DFT results

* MnRaSbF(100) [P4/nmm], slab thickness = 9.0 Å: PBEsol (remark: not the ground state) mean nearest-neighbour (NN) spacing 2.601 Å, geometric slab thickness excluding atomic radii 7.089 Å, smallest interatomic separation 2.585 Å
* Hf-Ni-Ag compound Hf<sub>2</sub>NiAg<sub>3</sub> [P4mm], (110) slab, slab thickness = 7.2 Å: AM05 (remark: doubtful: it includes the strain energy of another functional's geometry) surface formation energy 1.72 J m-2
* Nb-Au compound Nb<sub>2</sub>Au, (100) film, ~8 Å thick, outermost Nb replaced by Zr: AM05 calculated energy gap 0.00 eV
* Al<sub>6</sub>In<sub>2</sub>AsSb<sub>7</sub> [P3m1]: r2SCAN calculated maximum bandgap in the neighbourhood of the Fermi energy 0.334 eV, calculated energy gap between occupied and unoccupied states 0.334 eV
* Ga<sub>3</sub>In<sub>2</sub>AsSb<sub>4</sub>(100) [Imm2], slab thickness = 4.4 Å: r2SCAN valence band maximum below the vacuum level 4.92 eV
* Zr-Ir-Rh-In compound ZrIrRhIn [I-4m2], neutral Rh-site vacancy, 32-atom host supercell, chemical potentials taken from the elemental phases: BEEF-vdW (remark: doubtful: it includes the strain energy of another functional's geometry) E<sub>f</sub> 1.68 eV
* TaNb3Cr4B8 [Cm]: PBEsol mean atomic volume 9.7 Å³ per atom
* manganese palladium arsenide (MnPd<sub>5</sub>As) [P4/mmm]: r²SCAN+rVV10 mean density of states in a window of roughly ±0.4 eV centred on E<sub>F</sub> 0.303 states/eV per atom, DOS spin polarization near E<sub>F</sub> 26.34 %, maximum local spin moment 4.323 μ_B